Ge dangling bond (backed by two Si and one Ge) with added H near the interface of SiO2 on relaxed Si0.75Ge0.25(001), in the Si0.75Ge0.25, 1.4 Å away from interface 1 by HISS (remark: one site in one model; shallow levels aren't counted; a lower structure may be missing) => defect charge q stable over the whole Si0.75Ge0.25 bandgap 0.00 e
O vacancy with added 2 F near the interface of HfO2/SiO2 on Si0.75Ge0.25(001) strained to Si, 0.1 Å inside the amorphous SiO2 layer, measured from interface 1 with the upper (001) face of Si0.75Ge0.25 by HSE06 (remark: one site in one model; shallow levels aren't counted) => defect charge q stable over the whole Si0.75Ge0.25 bandgap 0.00 e